We ran GGA-PBEsol on Sr2BaAs2 in P-3m1, trigonal (remark: doubtful: the cell and its end members may not have kept one structure) and found that its alloy formation enthalpy from the P-3m1 parent compounds Sr3As2 and Ba3As2 is -14.26 meV/atom.